Simulation summary

Within r²SCAN, an O atom (bonded to 4 Zn; 3.83 Å from the defect) at interstitial H (charge +1; as a hydroxyl; nearest metals Ga at 2.4 Å, Zn at 2.4 Å, Zn at 2.5 Å, Zn at 2.9 Å and Zn at 3.0 Å) in amorphous gallium zinc oxide with an atomic Ga:Zn ratio of 1:2 (remark: such values missed their lab check; a learned potential made the glass; includes a lasting rearrangement of the glass) is found to have a ¹⁷O quadrupole coupling C_Q (eQV_zz/h) of 1.63 MHz and an electric field gradient asymmetry parameter of 0.53.

Within r2SCAN with semicore states, an O atom (bonded to 2 In and 2 Ga at 1.87 to 2.36 Å) in amorphous indium gallium oxide with an atomic In:Ga ratio of 1:2 (melt-quench model no. 6, without defects) (remark: such values missed their lab check; a learned potential made the glass) is found to have a ¹⁷O quadrupole coupling C_Q (eQV_zz/h) of -2.56 MHz.

An O atom (bonded to 2 Ga and 1 Zn; 2.53 Å from the defect) at interstitial H (charge +1; as a hydroxyl; nearest metals Zn at 2.4 Å, Ga at 2.5 Å, Ga at 2.5 Å, In at 2.7 Å and In at 2.8 Å) in amorphous In-Ga-Zn oxide (In:Ga:Zn = 1:4:1) was studied in LAK on r2SCAN geometries (remark: such values missed their lab check; a learned potential made the glass), where its ¹⁷O quadrupole coupling C_Q (eQV_zz/h) equals 3.10 MHz.

Within r²SCAN, an O atom (bonded to 4 In; 3.42 Å from the defect) at an O vacancy holding two H (charge +2; as one H on metal and a hydroxyl; the missing O was bonded to 2 In and 1 Zn; nearest metals Zn at 1.8 Å, In at 2.2 Å, In at 2.5 Å, In at 3.4 Å and In at 3.4 Å) in amorphous In-Zn oxide (In:Zn = 5:1) (remark: such values missed their lab check; a learned potential made the glass; the sign means little, as η is near 1) is found to have a ¹⁷O quadrupole coupling C_Q (eQV_zz/h) of 1.58 MHz and an electric field gradient asymmetry parameter of 0.90.

An O atom (bonded to 2 In and 1 Zn; 1.42 Å from the defect) at interstitial H (charge +1; as a hydroxyl; nearest metals In at 2.5 Å, In at 2.6 Å, In at 2.6 Å, In at 2.7 Å and In at 3.2 Å) in amorphous In-Ga-Zn oxide (In:Ga:Zn = 10:1:1) was studied in HSE06 on r2SCAN geometries (remark: such values missed their lab check; a learned potential made the glass), where its ¹⁷O quadrupole coupling C_Q (eQV_zz/h) equals 5.71 MHz.

An O atom (bonded to 1 In and 2 Ga; 3.30 Å from the defect) at an O vacancy holding one H (charge +1; as H on metal; the missing O was bonded to 1 In and 2 Ga; nearest metals Ga at 1.7 Å, In at 2.7 Å, Ga at 2.9 Å, Ga at 3.0 Å and Zn at 3.1 Å) in amorphous In-Ga-Zn oxide (In:Ga:Zn = 1:2:1) was studied in r²SCAN (remark: such values missed their lab check; a learned potential made the glass), where its ¹⁷O quadrupole coupling C_Q (eQV_zz/h) equals 4.40 MHz and its electric field gradient asymmetry parameter equals 0.45.

An O atom (bonded to 3 In and 1 Zn at 1.96 to 2.44 Å) in amorphous In-Zn oxide (In:Zn = 2:1) (defect-free, quenched sample 3) was studied in r2SCAN with semicore states (remark: such values missed their lab check; a learned potential made the glass; the sign means little, as η is near 1), where its ¹⁷O quadrupole coupling C_Q (eQV_zz/h) equals -3.14 MHz.

An O atom (bonded to 2 In and 1 Ga; 3.54 Å from the defect) at an O vacancy (charge 0; the missing O was bonded to 3 In and 1 Zn; nearest metals In at 1.7 Å, Zn at 1.9 Å, In at 2.5 Å, In at 2.6 Å and In at 3.2 Å) in amorphous In-Ga-Zn oxide (In:Ga:Zn = 2:1:3) was studied in HSE06 on r2SCAN geometries (remark: such values missed their lab check; a learned potential made the glass; includes a lasting rearrangement of the glass), where its ¹⁷O quadrupole coupling C_Q (eQV_zz/h) equals 5.22 MHz.

An O atom (bonded to 2 In and 2 Ga; 3.68 Å from the defect) at an O vacancy with one H 2.9 Å away (charge -1; as H on metal; the missing O was bonded to 3 In and 1 Zn; the metals nearest to the vacant site are In at 1.9 Å, In at 2.1 Å, Zn at 2.2 Å, In at 2.2 Å and In at 3.6 Å) in a-InGaZnO (In:Ga:Zn = 4:1:1) was studied in LAK on r2SCAN geometries (remark: such values missed their lab check; a learned potential made the glass; it may ionize in a larger cell; metals trap two of the electrons, and in HSE06 such forms are almost never as stable as charge +1), where its ¹⁷O quadrupole coupling C_Q (eQV_zz/h) equals -2.27 MHz.

An O atom (bonded to 3 Ga at 1.82 to 1.91 Å) in a-InGaZnO (In:Ga:Zn = 2:3:1) (melt-quench model no. 6, without defects) was studied in r2SCAN with semicore states (remark: such values missed their lab check; a learned potential made the glass), where its ¹⁷O quadrupole coupling C_Q (eQV_zz/h) equals 5.13 MHz.

Within r2SCAN with semicore states, an O atom (bonded to 3 Ga at 1.85 to 1.98 Å) in amorphous gallium zinc oxide with an atomic Ga:Zn ratio of 2:1 (melt-quench model no. 7, without defects) (remark: such values missed their lab check; a learned potential made the glass) is found to have a ¹⁷O quadrupole coupling C_Q (eQV_zz/h) of 5.72 MHz.

Within r²SCAN, an O atom (bonded to 1 In and 2 Ga; 2.55 Å from the defect) at an O vacancy with one H 3.6 Å away (charge -1; as H on metal; the missing O was bonded to 2 In and 1 Zn; the metals nearest to the vacant site are Zn at 1.4 Å, Ga at 1.5 Å, In at 2.4 Å, Zn at 2.9 Å and Zn at 3.5 Å) in a-InGaZnO4 model prepared by cooling at 3 K/ps (remark: such values missed their lab check; a learned potential made the glass; metals trap two of the electrons, and in HSE06 such forms are almost never as stable as charge +1) is found to have a ¹⁷O quadrupole coupling C_Q (eQV_zz/h) of 5.25 MHz and an electric field gradient asymmetry parameter of 0.55.

An O atom (bonded to 1 In, 1 Ga and 2 Zn; 2.34 Å from the defect) at an O vacancy holding one H (charge +1; as H on metal; the missing O was bonded to 1 Ga and 3 Zn; nearest metals Zn at 1.6 Å, Ga at 2.3 Å, Zn at 2.5 Å, Ga at 3.0 Å and Zn at 3.2 Å) in a-InGaZnO (In:Ga:Zn = 1:3:6) was studied in LAK on r2SCAN geometries (remark: such values missed their lab check; a learned potential made the glass; the sign means little, as η is near 1), where its ¹⁷O quadrupole coupling C_Q (eQV_zz/h) equals -2.26 MHz.

Within HSE06 on r2SCAN geometries, an O atom (bonded to 3 Ga and 1 Zn; 2.62 Å from the defect) at interstitial H (charge -1; as H on metal; nearest metals Ga at 1.5 Å, Zn at 2.2 Å, Ga at 2.7 Å, Ga at 3.0 Å and Ga at 3.3 Å) in amorphous gallium zinc oxide with an atomic Ga:Zn ratio of 5:1 (remark: such values missed their lab check; a learned potential made the glass; usually not the lowest form at this charge; includes a lasting rearrangement of the glass; the sign means little, as η is near 1) is found to have a ¹⁷O quadrupole coupling C_Q (eQV_zz/h) of 4.54 MHz.

Within HSE06 on r2SCAN geometries, an O atom (bonded to 2 In and 2 Ga; to 1 In and 2 Ga without the defect; 3.27 Å from the defect) at interstitial H (charge -1; as a hydroxyl; nearest metals Ga at 2.5 Å, In at 2.5 Å, In at 2.9 Å, In at 2.9 Å and Ga at 2.9 Å) in amorphous In-Ga oxide (In:Ga = 2:1) (remark: such values missed their lab check; a learned potential made the glass; metals trap two of the electrons, and in HSE06 such forms are almost never as stable as charge +1; includes a lasting rearrangement of the glass) is found to have a ¹⁷O quadrupole coupling C_Q (eQV_zz/h) of -1.62 MHz.

Within HSE06 on r2SCAN geometries, an O atom (bonded to 4 Zn; to 3 Zn without the defect; 3.35 Å from the defect) at interstitial H (charge -1; as a hydroxyl; nearest metals Zn at 2.4 Å, Zn at 2.5 Å, Zn at 2.5 Å, Zn at 2.8 Å and Zn at 3.1 Å) in amorphous gallium zinc oxide with an atomic Ga:Zn ratio of 1:5 (remark: such values missed their lab check; a learned potential made the glass; it may ionize in a larger cell; metals trap two of the electrons, and in HSE06 such forms are almost never as stable as charge +1) is found to have a ¹⁷O quadrupole coupling C_Q (eQV_zz/h) of 1.96 MHz.

An O atom (bonded to 3 Ga; 2.61 Å from the defect) at an O vacancy holding one H (charge -1; as H on metal; the missing O was bonded to 3 Ga; nearest metals Ga at 1.9 Å, Ga at 2.0 Å, Ga at 2.2 Å, Ga at 3.0 Å and Ga at 3.2 Å) in amorphous form of Ga2O3 was studied in LAK on r2SCAN geometries (remark: such values missed their lab check; a learned potential made the glass; metals trap two of the electrons), where its ¹⁷O quadrupole coupling C_Q (eQV_zz/h) equals 5.19 MHz.

An O atom (bonded to 2 In and 2 Ga; 3.11 Å from the defect) at an O vacancy holding one H (charge -1; as H on metal; the missing O was bonded to 1 In, 1 Ga and 1 Zn; nearest metals Zn at 1.9 Å, Ga at 1.9 Å, In at 2.2 Å, Ga at 3.2 Å and In at 3.7 Å) in a-InGaZnO (In:Ga:Zn = 3:2:1) was studied in HSE06 on r2SCAN geometries (remark: such values missed their lab check; a learned potential made the glass; metals trap two of the electrons, and in HSE06 such forms are almost never as stable as charge +1), where its ¹⁷O quadrupole coupling C_Q (eQV_zz/h) equals 2.20 MHz.

An O atom (bonded to 1 Ga and 3 Zn; 2.76 Å from the defect) at interstitial H (charge -1; as H on metal; nearest metals Zn at 1.7 Å, Zn at 1.7 Å, Zn at 2.8 Å, Zn at 3.1 Å and Ga at 3.2 Å) in amorphous Ga-Zn oxide (Ga:Zn = 1:1) was studied in HSE06 on r2SCAN geometries (remark: such values missed their lab check; a learned potential made the glass; usually not the lowest form at this charge), where its ¹⁷O quadrupole coupling C_Q (eQV_zz/h) equals 3.23 MHz.

Within r2SCAN with semicore states, an O atom (bonded to 1 In and 2 Ga at 1.88 to 2.26 Å) (the higher in coupling of 2 such) in amorphous indium gallium oxide with an atomic In:Ga ratio of 1:1 (melt-quench model no. 5, without defects) (remark: such values missed their lab check; a learned potential made the glass) is found to have a ¹⁷O quadrupole coupling C_Q (eQV_zz/h) of 5.17 MHz.

Within r²SCAN, an O atom (bonded to 3 In and 1 Zn; 3.39 Å from the defect) at an O vacancy (charge 0; the missing O was bonded to 1 In and 3 Zn; nearest metals In at 2.1 Å, Zn at 2.2 Å, Zn at 2.5 Å, Zn at 2.7 Å and Zn at 3.1 Å) in amorphous indium zinc oxide with an atomic In:Zn ratio of 1:5 (remark: such values missed their lab check; a learned potential made the glass; it may ionize in a larger cell; the sign means little, as η is near 1) is found to have a ¹⁷O quadrupole coupling C_Q (eQV_zz/h) of 2.43 MHz and an electric field gradient asymmetry parameter of 0.93.

Within r²SCAN, an O atom (bonded to 2 In and 2 Zn; 3.04 Å from the defect) at interstitial H (charge +1; as a hydroxyl; nearest metals In at 2.6 Å, In at 2.6 Å, In at 2.7 Å, In at 2.7 Å and In at 2.8 Å) in a-InGaZnO (In:Ga:Zn = 5:1:3) (remark: such values missed their lab check; a learned potential made the glass) is found to have a ¹⁷O quadrupole coupling C_Q (eQV_zz/h) of 3.21 MHz and an electric field gradient asymmetry parameter of 0.41.

Within LAK on r2SCAN geometries, an O atom (neighbours Ga at 1.88 Å (which has 3 O), Ga at 1.92 Å (5 O), Ga at 1.93 Å (5 O); 2.91 Å from the defect) at an O vacancy with one H 2.8 Å away (charge -1; as H on metal; the missing O was bonded to 3 Ga; the metals nearest to the vacant site are Ga at 1.5 Å, Ga at 1.7 Å, Ga at 2.2 Å, Ga at 3.2 Å and Ga at 3.3 Å) in amorphous indium gallium oxide with an atomic In:Ga ratio of 1:5 (remark: such values missed their lab check; a learned potential made the glass; metals trap two of the electrons, and in HSE06 such forms are almost never as stable as charge +1) is found to have a ¹⁷O quadrupole coupling C_Q (eQV_zz/h) of 4.86 MHz and an electric field gradient asymmetry parameter of 0.12.

Within r²SCAN, an O atom (bonded to 2 In and 2 Zn; 3.56 Å from the defect) at interstitial H (charge +1; as a hydroxyl; nearest metals Ga at 2.4 Å, In at 2.6 Å, Zn at 2.9 Å, In at 3.1 Å and In at 3.2 Å) in a-InGaZnO (In:Ga:Zn = 5:1:6) (remark: such values missed their lab check; a learned potential made the glass) is found to have a ¹⁷O quadrupole coupling C_Q (eQV_zz/h) of -2.80 MHz and an electric field gradient asymmetry parameter of 0.87.

An O atom (bonded to 2 In and 2 Zn at 1.90 to 2.19 Å) in amorphous In-Ga-Zn oxide (In:Ga:Zn = 2:1:2) (defect-free, quenched sample 7) was studied in LAK on r2SCAN geometries (remark: such values missed their lab check; a learned potential made the glass), where its ¹⁷O quadrupole coupling C_Q (eQV_zz/h) equals 3.96 MHz.

Within LAK on r2SCAN geometries, an O atom (bonded to 4 In; 2.77 Å from the defect) at an O vacancy (charge 0; the missing O was bonded to 4 In; nearest metals In at 1.8 Å, In at 2.0 Å, In at 2.4 Å, In at 2.6 Å and In at 3.3 Å) in amorphous indium gallium oxide with an atomic In:Ga ratio of 3:1 (remark: such values missed their lab check; a learned potential made the glass; it may ionize in a larger cell) is found to have a ¹⁷O quadrupole coupling C_Q (eQV_zz/h) of 2.94 MHz.

An O atom (bonded to 1 In, 1 Ga and 2 Zn; 2.79 Å from the defect) at an O vacancy holding one H (charge -1; as H on metal; the missing O was bonded to 2 Ga and 1 Zn; nearest metals Ga at 1.6 Å, Zn at 1.7 Å, Ga at 1.9 Å, Ga at 2.9 Å and Zn at 3.4 Å) in amorphous In-Ga-Zn oxide (In:Ga:Zn = 1:3:2) was studied in r²SCAN (remark: such values missed their lab check; a learned potential made the glass; it may ionize in a larger cell; metals trap two of the electrons, and in HSE06 such forms are almost never as stable as charge +1; the sign means little, as η is near 1), where its ¹⁷O quadrupole coupling C_Q (eQV_zz/h) equals 2.04 MHz and its electric field gradient asymmetry parameter equals 0.90.

An O atom (bonded to 3 In; 2.84 Å from the defect) at an O vacancy holding two H (charge 0; as two H on metals; the missing O was bonded to 3 In and 1 Zn; nearest metals Zn at 1.9 Å, In at 2.1 Å, In at 2.2 Å, In at 2.8 Å and In at 3.0 Å) in amorphous indium zinc oxide with an atomic In:Zn ratio of 1:1 was studied in HSE06 on r2SCAN geometries (remark: such values missed their lab check; a learned potential made the glass), where its ¹⁷O quadrupole coupling C_Q (eQV_zz/h) equals 3.91 MHz.

An O atom (neighbours Ga at 1.92 Å (which has 5 O), In at 2.10 Å (5 O), In at 2.15 Å (6 O); 2.5 Å from the defect) at an O vacancy holding one H (charge -1; as H on metal; the missing O was bonded to 2 In and 1 Ga; nearest metals In at 2.0 Å, Ga at 2.2 Å, In at 2.3 Å, In at 3.4 Å and Ga at 3.6 Å) in amorphous In-Ga-Zn oxide (In:Ga:Zn = 3:1:1) was studied in r²SCAN (remark: such values missed their lab check; a learned potential made the glass; metals trap two of the electrons, and in HSE06 such forms are almost never as stable as charge +1), where its ¹⁷O quadrupole coupling C_Q (eQV_zz/h) equals 3.96 MHz and its electric field gradient asymmetry parameter equals 0.15.